First-principles data

According to RPBE//r2SCAN+rVV10, the removal of one surface atom as Ag(g) on silver (100) surface, bare before adsorption, with 0.8 × 10¹⁴ Cl atoms/cm² adsorbed (1.33 nm^2 surface supercell) (remark: not checked against measurements; an upper bound) has a removal energy (at the easiest site found, with any ligands taken from the surface) of 2.19 eV.
According to r²SCAN, an O atom (bonded to 2 In and 1 Ga; 3.53 Å from the defect) at an O vacancy holding one H (charge -1; as H on metal; the missing O was bonded to 4 In; nearest metals In at 1.9 Å, In at 2.4 Å, In at 2.7 Å, In at 2.9 Å and In at 3.5 Å) in amorphous In-Ga-Zn oxide (In:Ga:Zn = 2:1:1) (remark: not checked against measurements; a learned potential made the glass; it may ionize in a larger cell; metals trap two of the electrons, and in HSE06 such forms are almost never as stable as charge +1; without the cell's charged background, about 0.2 eV higher per unit of positive charge; with the core hole its sign may differ) has an initial-state O 1s binding-energy shift (relative to its element's mean in the defect-free film) of -0.09 eV and an initial-state O 1s binding-energy shift (relative to the same atom without the defect) of 0.11 eV.
At the r²SCAN level, MnP-type IrSi [Pnma, No. 62] (after r2SCAN structural relaxation, unit cell with b < a < c) (remark: the lattice has imaginary phonons at 295 K in one or more functionals) shows a ballistic conductance per area (across the (111) plane) of 0.577 ×10¹⁵ S/m².
At the B2GP-PLYP-D3(BJ)//ωB97X-D3(BJ) level, the gas-phase dissociative electron attachment e⁻ + Ta(NtBu)(NH2)3 → Ta(NH2)3 + NtBu⁻ (remark: not checked against measurements) shows a thermochemical threshold energy at 0 K of 6.17 eV.
According to r2SCAN+rVV10 with HSE06 band edges, C at the Te position in α-Sb2Te3 (Wyckoff 6c, CN = 3 (Sb), d_avg = 3.00 Å, μi = μi(elemental phase)) (remark: an unsure finite-size correction; not checked against measurements) has a formation energy with Fermi level in mid gap of 3.64 eV and a most stable charge with Fermi level in mid gap of -2 e.
According to r2SCAN+rVV10//rev-vdW-DF2, the reaction W(C2H4)* → W* + C2H4* on W(110) (remark: this method puts whole depositions too far uphill) has a reaction energy (each species adsorbed separately) of -0.18 eV.
At the dielectric-dependent range-separated hybrid r2SCAN level, free-standing 2H-WSe2 monolayer with an adsorbed O atom (remark: the same atoms are lower as another defect; a charge is only barely stable; such values missed their lab check) shows a transition level above valence band (0/-1) of 2.54 eV, a transition level below conduction band (0/-1) of 0.03 eV and a transition level relative to the vacuum level (0/-1) of -3.22 eV.
At the CCSD(T)//ωB97X-D3(BJ) level, gaseous SbF2Br (name: bromodifluoroantimony) (remark: not checked against measurements) shows a vertical ionization energy of 11.04 eV, an adiabatic ionization energy of 10.66 eV, a vertical electron affinity of 0.28 eV, an adiabatic electron affinity of 1.49 eV and an anion vertical detachment energy of 3.29 eV.